Sr2NiO2Br2 (I4/mmm), spins ferromagnetic by r2SCAN+D3(BJ) -> magnetic moment 0.2 μ_B/atom
Cr6FePt5 (Immm), on the lattice of Cr6FeCo5 by PBEsol (remark: doubtful: a control may not isolate what it is meant to, or may not be quite as described) -> magnetic moment 0.0 μ_B/atom
C8H14O6Te2 (P-1) by LDA -> CBM effective mass 1.71 m₀
V2Nb7 (C2/m), at 2 GPa by r2SCAN -> average volume per atom 17 Å3/atom
GaScO3 (R3m) by rev-vdW-DF2 -> average volume per atom 12 Å3/atom
rock-salt RbF (Fm-3m), -1% uniaxial strain along [001] by PET-OMAD-S+D3(BJ) (machine-learned potential) -> elastic strain energy 0.460 meV per atom, uniaxial normal stress (compression negative) -0.720 GPa
Ga3AlBSb5 (R3m) by PET-OMAD-S (machine-learned potential) -> average volume per atom 26 Å3/atom
CuAl2S3I (Cm), +4.5% uniaxial strain along [100] by HSE06 -> average volume per atom 23 Å3/atom
A15 Nb3In by r2SCAN -> mean density of states in a window of roughly ±0.2 eV centred on E_F 1.481 states/eV per atom
ordered Cs0.4Na0.2Li0.4Br (P1), +3% uniaxial strain along [100] by PET-OMAD-S+D3(BJ) (machine-learned potential) (remark: doubtful) -> average volume per atom 30 Å3/atom
CaZrN2O8 (P-3) by r2SCAN -> average volume per atom 11 Å3/atom
KNbO3 (Pm-3m) by AK13 -> median of the optical transition energies 5.258 eV
seifertite (SiO2) (Pbcn) by GW (G0W0@r2SCAN) -> computed bandgap energy 9.1 eV; vs experiment: SiO2 (phase not stated): band gap = 9.0 eV (300 K)
Ni2CoSi (F-43m) by r2SCAN -> average volume per atom 10 Å3/atom
UCo4Al (F-43m) by HSE06 -> average volume per atom 13 Å3/atom
CaGeSeO6 (P312) by PBEsol -> average volume per atom 12 Å3/atom
WMn2Ge (P4/mmm), +2.25% biaxial strain in the (001) plane by PBEsol -> power reflection coefficient at 589 nm 61.20 %, refractive index at 193 nm 1.511, extinction coefficient κ (λ = 193 nm) 2.852
C4H6O2 (Fdd2), at 2 GPa by r2SCAN+D3(BJ) -> CBM effective mass 1.73 m₀
Ag5GaAs (P4/mmm) by HSE06 (remark: doubtful: it includes the strain energy of another functional's geometry) -> E_form 0.1 eV per atom
Zr6CrSb2 (P-62m) by PET-OMat-S (machine-learned potential) -> E_form -0.4 eV per atom
ordered Sn0.5Ge0.5Pb2 (P-3m1), at 2 GPa by r2SCAN -> mean density of states in a window of roughly ±0.4 eV centred on E_F 0.234 states/eV per atom
ScAlSi2 (P-3m1), on the lattice of LaAlSi2 by HSE06 -> computed bandgap energy 0.0 eV
ordered HgBe2Se0.5Te2.5 (P3m1) by PBEsol -> mass density 6.376 g cm⁻³, mean distance to the closest neighbouring atom 2.465 Å, lattice parameter a 4.100 Å, lattice parameter c 20.65 Å, mean distance between the beryllium site and the 4 closest atoms 2.450 Å
KLiMnCl6 (P312) by HSE06 -> computed bandgap energy 2.4 eV